{"compound": "orthorhombic V4Pd(010) surface", "space_group": "No. 69", "system": "t_film = 4.2 Å", "method": "MEAM (force field)", "surface energy [J/m²]": 2.50}
{"compound": "trigonal RuNi(11-20) surface", "space_group": "No. 156", "system": "t_film = 3.9 Å", "method": "HSEsol", "remark": "doubtful: it includes the strain energy of another functional's geometry", "surface energy [J/m²]": 2.40}
{"compound": "SnPtGe", "space_group": "F-43m", "system": "(110) surface, 11.0 Å film", "method": "WC", "remark": "doubtful: it includes the strain energy of another functional's geometry", "surface energy [J/m²]": 0.79}
{"compound": "monoclinic CaZnAs(001) surface", "space_group": "No. 12", "system": "t_film = 12.7 Å", "method": "r2SCAN", "surface energy [J/m²]": 0.49}
{"compound": "cubic tantalum monocarbide(001) surface", "system": "t_film = 8.9 Å", "method": "r2SCAN+rVV10", "remark": "doubtful: it includes the strain energy of another functional's geometry", "surface energy [J/m²]": 1.99, "expt.": "TaC (phase not stated): mean surface energy = 1.29 J/m² (1373 K)"}
{"compound": "orthorhombic In2AlSb3(100) surface", "space_group": "No. 59", "system": "t_film = 10.0 Å", "method": "r2SCAN", "remark": "doubtful: it includes the strain energy of another functional's geometry", "surface energy [J/m²]": 0.34}
{"compound": "monoclinic Ba3Au2Ge4(110) surface", "space_group": "No. 12", "system": "t_film = 8.3 Å", "method": "HSE06", "remark": "doubtful: it includes the strain energy of another functional's geometry", "surface energy [J/m²]": 0.61}
{"compound": "orthorhombic CoAsO4(110) surface", "space_group": "No. 74", "system": "t_film = 8.0 Å", "method": "LDA", "remark": "doubtful: it includes the strain energy of another functional's geometry", "surface energy [J/m²]": 1.27}